According to hybrid DFT (HSE06), C2HfSiZr3 (Cmcm) has a density of states within about 0.4 eV of the Fermi level of 0.339 states/eV per atom and an energy of mixing from Zr4SiC2 and Hf4SiC2 in the Cmcm structure of 3.529 meV/atom.